First-principles data

α-quartz SiO2 [#154], P–P complex (P_{Si}–P_{Si}), net magnetization 1 μB (q = -1), 0 μB (q = -2), metastable geometry for q = -1; DD-r2SCAN (remark: one charge is never the lowest (negative U)); (-/2-) thermodynamic transition level above the valence band edge 7.41 eV; (-/2-) thermodynamic transition level below the conduction band edge 3.17 eV
single Fe adatom at a close-packed step of Nb(110); DFT-PBEsol (remark: the same calculation in r2SCAN+rVV10 missed its lab check on barriers; the adatom is metastable, as it's lower once it enters or rearranges the surface); Ea for hopping on the upper terrace 0.344 eV; Ea for hopping along the step foot 0.392 eV; step-edge crossing barrier for a downward hop, referenced to the adatom at the upper edge 1.216 eV; ESB for a descending hop (descent transition state relative to terrace transition state) 0.805 eV; Ea for step descent by exchange (initial state at the upper step edge) 0.227 eV; additional step-edge barrier for exchange descent, taken as descent saddle energy minus terrace saddle energy -0.184 eV
the aqueous reaction HF + SiF3(SiF3) → SiHF3 + SiF4, undissociated molecules at 1 mol/L in pure water, no explicit solvent; r2SCAN-D4/SMD//B3LYP-D4 (remark: checked against only a few measurements; the continuum hydrates HF too weakly); ΔrG(25 °C) -165.8 kJ mol⁻¹
InGaZnO4 in the amorphous state, reaction Ga-O + CH3OH → Ga-OCH3 + H-O of one molecule with one Ga-O bond, representative Ga–O bond of 1.86 Å, attacked Ga 5-coordinated by O, leaving O bonded to 2 Ga, 1 In and 1 Zn at 91°, 100° and 158° to the bond; r2SCAN+rVV10 (remark: barely checked against measurements; a learned potential made the glass; other bonds change too; probably about 0.2 eV too low, to judge by coupled cluster on molecules; the search is unsure in glasses with a metal; the attacked bond doesn't fully break); Ea (from the molecule's lowest state next to the bond) 0.79 eV